Relaxed structures from a DFT study of In on Si's site at the Si core of the Lomer edge dislocation in SiC (F-43m)

They can include metastable forms and reference structures, such as a clean host or a free molecule. Learned potentials proposed many of the starting structures, and made any amorphous part.

The defect in the dipole's cell (C280InSi279, charge +1, net moment 0.4 μB), relaxed in r2SCAN:
560
Lattice="15.3561 -15.482 -1.5404 15.3562 15.482 1.5401 0 0 12.3218" pbc="T T T"
Si 15.316 -13.823 0.001
C 13.915 -12.656 0.001
C 16.969 -12.729 0.001
Si 15.744 -9.399 0.001
Si 18.818 -9.437 0.001
Si 12.737 -9.324 0.001
Si 9.728 -9.211 0.001
C 14.273 -8.267 0
C 17.305 -8.301 -0.001
C 20.407 -8.318 -0.015
C 8.187 -8.199 0.001
C 11.269 -8.211 0.001
Si 6.646 -5.168 0
Si 9.726 -5.168 0
Si 12.735 -5.077 0
Si 15.73 -4.99 0
Si 18.815 -4.942 -0.001
Si 21.964 -4.874 0
Si 25.122 -4.874 0
C 8.186 -4.186 0
C 5.175 -4.066 0
C 11.197 -4.065 0
C 14.163 -3.909 0
C 17.21 -3.857 -0.001
C 20.336 -3.786 0
C 26.75 -3.787 0
C 23.543 -3.687 0
Si 7.033 -1.053 -0.005
Si 9.338 -1.052 -0.005
Si 4.169 -0.69 -0.005
Si 12.201 -0.69 -0.005
Si 1.126 -0.584 0.001
Si 15.246 -0.584 0
Si 18.351 -0.516 0
Si 28.734 -0.516 0.001
Si 21.547 -0.366 0
Si 25.539 -0.366 0.001
C 8.185 2.171 1.354
C 15.069 -14.907 1.541
Si 14.069 -11.567 1.541
Si 17.11 -11.631 1.541
C 18.721 -10.561 1.541
C 15.651 -10.492 1.541
C 12.672 -10.378 1.541
Si 8.186 -7.187 1.541
Si 11.272 -7.191 1.541
Si 14.286 -7.199 1.541
Si 17.321 -7.19 1.541
Si 20.424 -7.187 1.541
Si 23.543 -7.197 1.541
C 6.639 -6.181 1.541
C 9.734 -6.181 1.541
C 12.777 -6.122 1.541
C 15.784 -6.082 1.54
C 18.857 -6.064 1.54
C 21.984 -6.026 1.541
Si 8.186 -3.184 1.539
Si 5.247 -3.024 1.54
Si 11.124 -3.024 1.54
Si 14.038 -2.825 1.541
Si 17.092 -2.758 1.54
Si 20.253 -2.665 1.54
Si 26.833 -2.665 1.541
Si 23.544 -2.535 1.541
C 6.77 -2.059 1.538
C 9.602 -2.058 1.538
C 3.927 -1.765 1.541
C 12.444 -1.764 1.54
C 15.461 -1.67 1.54
C 18.555 -1.61 1.54
C 28.53 -1.611 1.541
C 21.769 -1.478 1.54
C 25.317 -1.478 1.541
Si 6.237 1.394 1.516
Si 10.134 1.395 1.518
Si 3.053 1.594 1.542
Si 13.318 1.595 1.541
Si 16.412 1.659 1.54
Si 19.436 1.755 1.54
Si 27.65 1.755 1.541
Si 22.254 2.081 1.54
Si 24.832 2.081 1.541
C 11.578 2.65 1.543
C 4.795 2.65 1.542
C 14.76 2.753 1.541
C 17.815 2.826 1.541
C 20.702 3.044 1.541
C 26.384 3.044 1.541
C 23.543 3.319 1.541
Si 6.583 5.989 1.542
Si 9.789 5.988 1.543
Si 12.911 6.045 1.542
Si 15.985 6.083 1.542
Si 18.992 6.158 1.541
Si 22.001 6.271 1.541
C 8.186 7.121 1.543
C 11.322 7.164 1.526
C 14.423 7.18 1.54
C 17.456 7.214 1.541
C 20.46 7.271 1.541
Si 18.993 10.405 1.541
Si 12.914 10.539 1.54
Si 15.999 10.491 1.541
C 14.519 11.625 1.541
C 17.566 11.573 1.541
Si 15.316 -13.822 3.082
C 13.915 -12.656 3.081
C 16.97 -12.729 3.081
Si 15.744 -9.399 3.08
Si 18.818 -9.437 3.08
Si 12.737 -9.324 3.081
Si 9.728 -9.211 3.081
C 14.273 -8.267 3.081
C 17.305 -8.301 3.082
C 20.407 -8.318 3.096
C 8.187 -8.199 3.081
C 11.269 -8.211 3.081
Si 6.646 -5.167 3.081
Si 9.725 -5.167 3.081
Si 12.734 -5.077 3.081
Si 15.729 -4.99 3.081
Si 18.815 -4.942 3.082
Si 21.964 -4.874 3.081
Si 25.122 -4.874 3.082
C 8.186 -4.184 3.081
C 5.176 -4.064 3.082
C 11.196 -4.063 3.081
C 14.162 -3.908 3.081
C 17.21 -3.856 3.081
C 20.335 -3.786 3.081
C 26.75 -3.787 3.082
C 23.543 -3.687 3.082
Si 7.037 -1.056 3.081
Si 9.333 -1.056 3.081
Si 4.178 -0.685 3.081
Si 12.192 -0.684 3.081
Si 1.128 -0.584 3.082
Si 15.243 -0.584 3.081
Si 18.35 -0.516 3.081
Si 28.735 -0.516 3.082
Si 21.547 -0.366 3.081
Si 25.539 -0.366 3.082
C 5.902 0.362 3.081
C 10.47 0.362 3.082
C 2.802 0.511 3.082
C 13.57 0.512 3.081
C 16.66 0.575 3.081
C 19.758 0.672 3.081
C 27.327 0.672 3.081
C 22.726 1.066 3.081
C 24.36 1.066 3.081
In 8.186 3.625 3.081
Si 4.878 3.785 3.081
Si 11.494 3.785 3.082
Si 14.618 3.851 3.081
Si 17.66 3.915 3.081
Si 20.61 4.095 3.081
Si 26.477 4.095 3.081
Si 23.543 4.283 3.081
C 6.408 4.926 3.081
C 9.965 4.925 3.082
C 13.008 4.92 3.082
C 16.078 4.989 3.082
C 19.058 5.103 3.081
C 22.013 5.266 3.081
C 25.073 5.266 3.081
Si 11.306 8.295 3.082
Si 14.408 8.291 3.082
Si 17.443 8.283 3.082
Si 20.456 8.291 3.081
C 12.872 9.417 3.082
C 15.945 9.399 3.082
C 18.952 9.36 3.082
C 9.745 9.456 3.081
Si 14.637 12.724 3.082
Si 17.689 12.656 3.082
C 16.268 13.811 3.082
C 15.067 -14.907 4.622
Si 14.075 -11.568 4.621
Si 17.125 -11.634 4.62
C 18.762 -10.562 4.619
C 15.665 -10.493 4.621
C 12.677 -10.378 4.621
Si 8.186 -7.187 4.621
Si 11.273 -7.191 4.621
Si 14.287 -7.199 4.621
Si 17.322 -7.19 4.622
Si 20.423 -7.185 4.627
Si 23.543 -7.2 4.619
C 6.639 -6.181 4.622
C 9.734 -6.181 4.621
C 12.777 -6.122 4.621
C 15.785 -6.082 4.621
C 18.858 -6.063 4.626
C 21.986 -6.027 4.623
Si 8.186 -3.184 4.623
Si 5.247 -3.024 4.623
Si 11.124 -3.024 4.622
Si 14.038 -2.825 4.621
Si 17.092 -2.758 4.621
Si 20.253 -2.665 4.621
Si 26.833 -2.665 4.622
Si 23.544 -2.535 4.622
C 6.77 -2.059 4.625
C 9.602 -2.059 4.624
C 3.927 -1.765 4.623
C 12.444 -1.764 4.622
C 15.461 -1.67 4.621
C 18.555 -1.61 4.621
C 28.53 -1.61 4.622
C 21.769 -1.478 4.621
C 25.317 -1.478 4.622
Si 6.237 1.394 4.645
Si 10.134 1.395 4.646
Si 3.054 1.595 4.621
Si 13.318 1.595 4.621
Si 16.412 1.659 4.621
Si 19.436 1.755 4.621
Si 27.65 1.755 4.622
Si 22.255 2.081 4.621
Si 24.832 2.081 4.622
C 11.578 2.65 4.62
C 4.795 2.65 4.619
C 14.76 2.753 4.621
C 17.815 2.826 4.621
C 20.702 3.044 4.621
C 26.385 3.044 4.621
C 23.543 3.319 4.621
Si 6.583 5.988 4.619
Si 9.79 5.989 4.62
Si 12.911 6.045 4.621
Si 15.985 6.083 4.621
Si 18.992 6.159 4.621
Si 22.001 6.271 4.621
C 8.187 7.121 4.619
C 11.322 7.164 4.637
C 14.424 7.18 4.623
C 17.456 7.214 4.622
C 20.46 7.271 4.622
Si 18.994 10.406 4.622
Si 12.915 10.54 4.623
Si 15.999 10.492 4.622
C 14.519 11.625 4.623
C 17.566 11.573 4.622
C 8.189 2.171 4.808
Si 15.315 -13.822 6.162
C 13.916 -12.655 6.162
C 16.969 -12.727 6.162
Si 15.75 -9.4 6.161
Si 18.83 -9.443 6.16
Si 12.739 -9.324 6.161
Si 9.729 -9.211 6.161
C 14.277 -8.268 6.161
C 17.314 -8.306 6.161
C 20.431 -8.349 6.161
C 8.187 -8.199 6.161
C 11.271 -8.212 6.161
Si 6.646 -5.168 6.162
Si 9.726 -5.169 6.162
Si 12.735 -5.078 6.161
Si 15.731 -4.991 6.162
Si 18.816 -4.943 6.164
Si 21.965 -4.874 6.162
Si 25.121 -4.875 6.162
C 8.186 -4.186 6.163
C 5.175 -4.066 6.163
C 11.197 -4.065 6.162
C 14.163 -3.909 6.161
C 17.21 -3.856 6.163
C 20.337 -3.786 6.162
C 26.749 -3.787 6.163
C 23.543 -3.687 6.162
Si 7.033 -1.053 6.167
Si 9.338 -1.052 6.167
Si 4.169 -0.69 6.167
Si 12.202 -0.689 6.167
Si 1.126 -0.584 6.162
Si 15.246 -0.583 6.161
Si 18.351 -0.516 6.161
Si 28.734 -0.516 6.162
Si 21.547 -0.365 6.161
Si 25.539 -0.365 6.162
C 5.872 0.347 6.176
C 10.5 0.347 6.176
C 2.797 0.511 6.162
C 13.576 0.511 6.161
C 16.663 0.575 6.161
C 19.759 0.672 6.161
C 27.326 0.672 6.162
C 22.726 1.067 6.161
C 24.36 1.067 6.162
Si 8.187 3.584 6.175
Si 4.909 3.758 6.157
Si 11.464 3.758 6.158
Si 14.603 3.848 6.16
Si 17.654 3.914 6.161
Si 20.607 4.095 6.161
Si 26.479 4.096 6.162
Si 23.543 4.284 6.161
C 6.596 4.784 6.153
C 9.777 4.784 6.154
C 12.968 4.92 6.16
C 16.065 4.989 6.161
C 19.053 5.103 6.162
C 22.012 5.266 6.161
C 25.074 5.266 6.161
Si 11.306 8.297 6.168
Si 14.407 8.291 6.163
Si 17.442 8.283 6.162
Si 20.456 8.291 6.162
C 12.872 9.418 6.168
C 15.944 9.399 6.163
C 18.951 9.36 6.162
C 9.744 9.454 6.164
Si 14.637 12.724 6.163
Si 17.689 12.656 6.162
C 16.268 13.812 6.162
C 15.067 -14.907 7.702
Si 14.076 -11.567 7.702
Si 17.125 -11.634 7.702
C 18.762 -10.562 7.702
C 15.666 -10.492 7.702
C 12.677 -10.378 7.702
Si 8.186 -7.188 7.702
Si 11.274 -7.192 7.702
Si 14.289 -7.201 7.701
Si 17.327 -7.194 7.701
Si 20.435 -7.201 7.701
Si 23.543 -7.202 7.702
C 6.638 -6.183 7.702
C 9.735 -6.183 7.701
C 12.779 -6.124 7.701
C 15.788 -6.085 7.701
C 18.866 -6.072 7.701
C 21.987 -6.031 7.702
Si 8.186 -3.186 7.704
Si 5.246 -3.026 7.703
Si 11.125 -3.026 7.703
Si 14.041 -2.828 7.703
Si 17.092 -2.757 7.701
Si 20.254 -2.664 7.701
Si 26.832 -2.664 7.702
Si 23.544 -2.534 7.702
C 6.769 -2.062 7.705
C 9.603 -2.061 7.705
C 3.924 -1.769 7.705
C 12.448 -1.768 7.704
C 15.461 -1.67 7.701
C 18.556 -1.61 7.701
C 28.529 -1.61 7.702
C 21.769 -1.477 7.701
C 25.316 -1.478 7.702
Si 6.218 1.419 7.704
Si 10.153 1.419 7.705
Si 3.046 1.594 7.701
Si 13.325 1.594 7.701
Si 16.413 1.66 7.701
Si 19.436 1.755 7.701
Si 27.65 1.756 7.702
Si 22.254 2.081 7.701
Si 24.832 2.082 7.702
C 8.187 2.386 7.719
C 4.779 2.652 7.701
C 11.593 2.651 7.702
C 14.76 2.754 7.702
C 17.814 2.827 7.702
C 20.701 3.044 7.702
C 26.385 3.045 7.702
C 23.543 3.32 7.702
Si 6.622 5.953 7.698
Si 9.751 5.953 7.698
Si 12.899 6.039 7.701
Si 15.979 6.082 7.701
Si 18.99 6.158 7.701
Si 22 6.271 7.701
C 8.187 7.116 7.701
C 11.298 7.133 7.702
C 14.415 7.176 7.702
C 17.452 7.213 7.702
C 20.458 7.27 7.702
Si 18.993 10.405 7.703
Si 12.914 10.539 7.705
Si 15.998 10.491 7.703
C 14.518 11.625 7.704
C 17.565 11.572 7.703
Si 15.315 -13.822 9.243
C 13.916 -12.655 9.242
C 16.969 -12.727 9.242
Si 15.75 -9.4 9.242
Si 18.83 -9.442 9.243
Si 12.74 -9.324 9.242
Si 9.729 -9.211 9.242
C 14.277 -8.268 9.242
C 17.314 -8.305 9.242
C 20.431 -8.349 9.242
C 8.187 -8.199 9.242
C 11.271 -8.212 9.242
Si 6.646 -5.17 9.242
Si 9.726 -5.17 9.242
Si 12.736 -5.079 9.241
Si 15.732 -4.992 9.241
Si 18.816 -4.943 9.239
Si 21.965 -4.874 9.241
Si 25.121 -4.875 9.242
C 8.186 -4.189 9.242
C 5.174 -4.068 9.242
C 11.198 -4.067 9.242
C 14.165 -3.911 9.241
C 17.211 -3.857 9.24
C 20.337 -3.786 9.241
C 26.749 -3.787 9.241
C 23.543 -3.688 9.241
Si 7.034 -1.051 9.242
Si 9.336 -1.051 9.242
Si 4.171 -0.688 9.242
Si 12.199 -0.687 9.242
Si 1.126 -0.585 9.243
Si 15.246 -0.584 9.241
Si 18.351 -0.516 9.241
Si 28.734 -0.516 9.242
Si 21.547 -0.365 9.242
Si 25.539 -0.365 9.242
C 5.891 0.363 9.242
C 10.481 0.364 9.242
C 2.798 0.511 9.242
C 13.574 0.512 9.242
C 16.661 0.575 9.242
C 19.759 0.672 9.242
C 27.327 0.672 9.242
C 22.726 1.067 9.242
C 24.36 1.067 9.242
Si 8.187 3.602 9.242
Si 4.907 3.759 9.242
Si 11.466 3.759 9.242
Si 14.603 3.848 9.242
Si 17.653 3.915 9.242
Si 20.607 4.096 9.242
Si 26.479 4.096 9.242
Si 23.543 4.284 9.242
C 6.597 4.786 9.242
C 9.776 4.786 9.242
C 12.967 4.919 9.242
C 16.064 4.989 9.242
C 19.052 5.103 9.242
C 22.012 5.266 9.242
C 25.074 5.266 9.242
Si 11.294 8.281 9.242
Si 14.403 8.288 9.242
Si 17.439 8.281 9.242
Si 20.454 8.29 9.242
C 12.864 9.409 9.242
C 15.941 9.397 9.242
C 18.95 9.358 9.242
C 9.742 9.451 9.242
Si 14.637 12.725 9.243
Si 17.687 12.654 9.244
C 16.267 13.812 9.243
C 15.066 -14.908 10.782
Si 14.075 -11.568 10.783
Si 17.125 -11.634 10.784
C 18.761 -10.562 10.784
C 15.665 -10.492 10.783
C 12.677 -10.378 10.782
Si 8.186 -7.188 10.782
Si 11.273 -7.192 10.782
Si 14.288 -7.2 10.782
Si 17.323 -7.191 10.781
Si 20.423 -7.185 10.776
Si 23.543 -7.2 10.785
C 6.638 -6.183 10.783
C 9.734 -6.183 10.782
C 12.778 -6.123 10.782
C 15.785 -6.083 10.781
C 18.858 -6.063 10.776
C 21.985 -6.027 10.78
Si 8.186 -3.187 10.78
Si 5.246 -3.026 10.781
Si 11.125 -3.026 10.781
Si 14.041 -2.828 10.78
Si 17.093 -2.758 10.781
Si 20.253 -2.665 10.781
Si 26.833 -2.665 10.782
Si 23.544 -2.535 10.782
C 6.769 -2.062 10.779
C 9.603 -2.061 10.779
C 3.923 -1.769 10.78
C 12.448 -1.768 10.779
C 15.462 -1.67 10.781
C 18.556 -1.61 10.781
C 28.529 -1.611 10.782
C 21.769 -1.478 10.782
C 25.317 -1.478 10.782
Si 6.218 1.419 10.779
Si 10.152 1.42 10.78
Si 3.046 1.593 10.783
Si 13.325 1.594 10.783
Si 16.413 1.66 10.782
Si 19.436 1.755 10.782
Si 27.65 1.756 10.783
Si 22.254 2.082 10.782
Si 24.832 2.082 10.783
C 8.187 2.386 10.765
C 4.779 2.652 10.782
C 11.593 2.651 10.783
C 14.76 2.754 10.783
C 17.814 2.827 10.782
C 20.701 3.044 10.782
C 26.385 3.045 10.782
C 23.543 3.32 10.782
Si 6.622 5.953 10.786
Si 9.751 5.953 10.787
Si 12.899 6.039 10.784
Si 15.979 6.082 10.783
Si 18.99 6.158 10.782
Si 22 6.271 10.782
C 8.187 7.116 10.784
C 11.298 7.133 10.783
C 14.415 7.176 10.783
C 17.452 7.213 10.783
C 20.458 7.27 10.783
Si 18.992 10.403 10.782
Si 12.913 10.539 10.78
Si 15.997 10.49 10.782
C 14.518 11.625 10.781
C 17.563 11.57 10.782
C 5.872 0.347 12.308
C 10.499 0.347 12.309
C 2.796 0.51 12.323
C 13.575 0.511 12.322
C 16.662 0.575 12.322
C 19.759 0.672 12.322
C 27.326 0.672 12.323
C 22.726 1.067 12.322
C 24.36 1.066 12.323
Si 8.186 3.584 12.31
Si 4.909 3.758 12.326
Si 11.463 3.758 12.327
Si 14.603 3.848 12.324
Si 17.654 3.914 12.323
Si 20.607 4.095 12.322
Si 26.479 4.096 12.323
Si 23.543 4.284 12.322
C 6.596 4.785 12.331
C 9.777 4.784 12.331
C 12.967 4.92 12.325
C 16.064 4.989 12.323
C 19.053 5.103 12.323
C 22.012 5.266 12.322
C 25.074 5.266 12.323
Si 11.306 8.296 12.317
Si 14.406 8.291 12.322
Si 17.441 8.282 12.323
Si 20.455 8.29 12.323
C 12.871 9.418 12.318
C 15.944 9.399 12.323
C 18.951 9.359 12.323
C 9.744 9.454 12.321
Si 14.636 12.724 12.322
Si 17.687 12.654 12.322
C 16.267 13.811 12.323
